Calculated properties

r2SCAN predicts that orthorhombic Yb$_2$Cu$_2$O$_5$ [Pna2$_1$, no. 33] has a m$_e$* (DOS) of 12 m_e, a conduction-band effective DOS at 300 K of 1.1e+21 cm^-3, an energy distance to the next-lowest conduction band with the same spin orientation of 0.00 eV, an exchange splitting between the conduction band minima of the two spin channels of 0.86 eV, a m$_h$* of 6.4 m_e and a hole density-of-states effective mass of 4.7 m_e. r2SCAN predicts that tetragonal Ta$_4$VRu$_5$ [P4/mmm, no. 123] has a position of the reflectivity dip of 640 nm and a reflectivity at the bottom of the spectral dip of 53 %. r2SCAN gives Y4Rh3Au [P4/mmm] a ⟨ε$_2$^inter⟩ (800–2500 nm) of 31. r2SCAN gives MnRhPtGa [Pmmm] an imaginary part of the dielectric constant due to interband transitions at 0.5 eV of 65, an imaginary part of the dielectric constant due to interband transitions at 0.75 eV of 49, an imaginary part of the dielectric constant due to interband transitions at 1 eV of 32, an imaginary part of the dielectric constant due to interband transitions at 1.25 eV of 26, an imaginary part of the dielectric constant due to interband transitions at 1.5 eV of 24 and an imaginary part of the dielectric constant due to interband transitions at 2 eV of 18. r2SCAN gives monoclinic CaAgSn$_3$ [Cm, no. 8] a width of the hyperbolic region of 1.12 eV and a ⟨ε$_2$^inter⟩ (800–2500 nm) of 26. r2SCAN predicts that monoclinic La$_4$Al$_2$O$_9$ [P2$_1$/c, no. 14] has a splitting of the top two valence bands of 0.00 eV. r2SCAN gives orthorhombic MgCu$_2$P$_4$ [Fddd, no. 70] an energy above hull (E$_{hull}$) of 70 meV/atom, an E$_{coh}$ of 3.54 eV atom⁻¹ and a mass density of 3.94 g/cc. r2SCAN predicts that PuRhAsH [P4/nmm] has a worst-axis ρ$_{0λ}$ of 64.2 ×10⁻¹⁶ Ω m². r2SCAN gives tetragonal Fe$_3$NiAl$_4$ [P4/mmm, no. 123] a stiffness coefficient c$_{11}$ of 302 GPa, a stiffness coefficient c$_{12}$ of 20.3 GPa, a stiffness coefficient c$_{13}$ of 114 GPa, a stiffness coefficient c$_{33}$ of 188 GPa, a stiffness coefficient c$_{44}$ of 109 GPa and a stiffness coefficient c$_{66}$ of 52.9 GPa. r2SCAN predicts that orthorhombic BaGe (barium monogermanide) [Cmcm, no. 63] has a magnitude of the Ge quadrupole coupling constant of 57.2 MHz and a highest nuclear quadrupole resonance frequency of germanium of 9.06 MHz. r2SCAN+rVV10 gives monoclinic Rb$_2$CeNpS$_4$ [P2/m, no. 10] a cell volume per atom of 29.1 Å^3/atom. r2SCAN+rVV10 gives monoclinic K$_3$TmY$_2$S$_6$ [C2/m, no. 12] (remark: 4f levels left out) an energy above hull (E$_{hull}$) of 1 meV/atom and a mass density of 3.60 g/cc.